First-principles data

Within r2SCAN meta-GGA, LuRb₃Br₅Cl (P1) is found to have an average distance between each Br atom and its closest neighbour of 2.753 Å.
Within r2SCAN+rVV10, MnCaBr₆ (C2) is found to have an average distance between each Br atom and its closest neighbour of 2.461 Å.